DFT results

amorphous In-Ga-Zn oxide (In:Ga:Zn = 10:1:1), In atom (with a share of the trapped electrons; neighbours O at 2.14, 2.18, 2.39 and 2.49 Å; nearest metal In at 3.20 Å; 1.79 Å from the defect) at an O vacancy (charge 0; the missing O was bonded to 3 In; nearest metals In at 1.8 Å, In at 1.8 Å, In at 3.0 Å, In at 3.2 Å and In at 3.5 Å)
functional: r²SCAN ΔSCF
remark: not checked against measurements; a learned potential made the glass
core-level In 3d binding-energy shift (relative to its element's mean in the defect-free film): -0.38 eV

bare monoclinic HfO2(-111), band of the symmetric N-C stretch of CH3 bonded to N (mixed with the rock of CH3 bonded to N; one mode per cell) at the reacting site after the step SiMe3(NMe2) → SiMe3* + NMe2*, 1.3 nm² cell
functional: PBEsol
remark: such values missed their lab check in r2SCAN+rVV10; the product may have lower forms
harmonic wavenumber: 890 cm-1

gas-phase reaction AlMe2(OiPr) + H2O → AlMe2(OH) + iPrOH
functional: transition-state theory on CCSD(T)//PBE0-D3(BJ)
remark: not checked against measurements; the saddle lies below the separated products; the reactants first form a complex; the barrier from the reactants' complex may be much higher
log10 of the rate per molecule in s⁻¹ under 100 Pa of the co-reactant (300 °C): 6.5
log10 of the rate per molecule in s⁻¹ under 100 Pa of the co-reactant (400 °C): 5.9

a-Al2O3 (7.2 OH/nm²), reaction O-H* + Ru(EtCp)2 → O-Ru(EtCp)* + EtCpH (Ru(EtCp)2 = bis(ethylcyclopentadienyl)ruthenium) at a full inhibitor layer of acetylacetone (enol) (bound by Hacac + OH* → C5H7O2* + H2O; 3.6 per nm²), 1.11 nm² of surface per supercell
functional: ωB97M-V//r²SCAN+rVV10
remark: not checked against measurements; crowded by its periodic images; from a constrained structure, not a true saddle; one patch of a glass that a learned potential made; the slab has a lower form
activation barrier (from the adsorbed state): 4.81 eV

dissociation of BiBr2 into BiBr and Br in the gas phase
functional: PBE0-D3(BJ)//ωB97X-D3(BJ)
remark: not checked against measurements
bond dissociation energy at 0 K: 2.33 eV

wurtzite zinc oxide (space group P6_3mc, hexagonal), Zn_i-N_O complex, charge +1, atom: Zn with 4 O at 1.92 to 2.32 Å, 1 N at 2.03 Å and 5 Zn at 2.42 to 2.72 Å, part of the defect
functional: r²SCAN ΔSCF
remark: such values missed their lab check, which had only other elements
core-level Zn 2p binding-energy shift (relative to the perfect crystal): 1.36 eV
initial-state part of the Zn 2p shift (relative to the perfect crystal): 1.74 eV
final-state (screening) part of the Zn 2p shift (relative to the perfect crystal): -0.38 eV

bare TiN(100), dicarbonyl(cyclopentadienyl)cobalt adsorbed, 1.16 nm² cell
functional: transition-state theory on r²SCAN+rVV10
remark: not checked against measurements; the adsorbed molecule has a nearly broken bond
Arrhenius activation energy of molecular desorption (250 °C): 2.18 eV
log10 of the prefactor of molecular desorption in s⁻¹ (250 °C): 17.5
log10 of the rate constant of molecular desorption in s⁻¹ (150 °C): -8.5
log10 of the rate constant of molecular desorption in s⁻¹ (250 °C): -3.5
log10 of the rate constant of molecular desorption in s⁻¹ (350 °C): -0.1
log10 of the rate constant of molecular desorption in s⁻¹ (450 °C): 2.3

5-layer stack of BN in Ab Ca Ac Ca Ab stacking, site order: bottom to top, uppercase = anion
functional: r²SCAN+rVV10
remark: not checked against measurements
conduction band minimum relative to the vacuum above (at M): -1.091 eV
share of the conduction band minimum on layer 1 from the bottom: 7 %
share of the conduction band minimum on layer 2 from the bottom: 24 %
share of the conduction band minimum on layer 3 from the bottom: 38 %
share of the conduction band minimum on layer 4 from the bottom: 24 %
share of the conduction band minimum on layer 5 from the bottom: 7 %